{"formula": "NaMnGa2As", "sg": "P4/nmm", "xc": "r²SCAN", "computed E_gap [eV]": 0.00}
{"formula": "Ni5Ga3", "sg": "Pbam", "case": "NM calculation", "xc": "r²SCAN", "shear modulus [GPa]": 66, "elastic modulus (E) [GPa]": 178}